β-Ga2O3 in C2/m, Mn on Ga's site, charge -1, spin 5/2, on the Ga site with 6 O at a mean 2.00 Å, about Cs symmetry | HSE06 hybrid DFT | net spin magnetization summed over all Ga sites: 0.03 electrons | net spin magnetization summed over all Mn sites: 4.63 electrons | net spin magnetization summed over all O sites: 0.34 electrons
Si dangling bond backed by three C near the nitrided SiO₂/4H-SiC interface on the polar faces, 0.7 Å into the 4H-SiC from interface 1, the Si face, (0001), of 4H-SiC against nitrided SiO2, total charge 0, reaction: Si• + HCl → Si-Cl + H | r2SCAN+rVV10 (remark: one path at one site in one model; not checked against measurements) | EIS relative to neutral DB + HCl(g): 0.40 eV | ETS relative to neutral DB + HCl(g): 0.54 eV | final-state energy relative to the isolated neutral dangling bond and gas-phase HCl: -0.07 eV | reaction energy at infinite separation of reactants and products: 0.00 eV
amorphous indium gallium zinc oxide with an atomic ratio of In:Ga:Zn = 3:2:1, In atom (bonded to 6 O and 1 H; to 6 O without the defect; 2.32 Å from the defect) at interstitial H (charge -1; as H on metal; nearest metals Ga at 1.5 Å, In at 2.3 Å, Ga at 3.4 Å, Ga at 3.7 Å and Zn at 3.8 Å) | r2SCAN meta-GGA (remark: such values missed their lab check, which had only other elements; a learned potential made the glass; usually not the lowest form at this charge; includes a lasting rearrangement of the glass; the sign means little, as η is near 1) | C_Q (e²qQ/h) of ¹¹⁵In: -151 MHz | electric field gradient asymmetry parameter: 0.93
Nb2N in P-31m, Bi migration by the vacancy mechanism, on Nb's site, paired with a vacancy of Nb | RPBE on r2SCAN geometries (remark: the same calculation in r2SCAN missed its lab check) | diffusion activation energy at constant vacancy concentration: 2.45 eV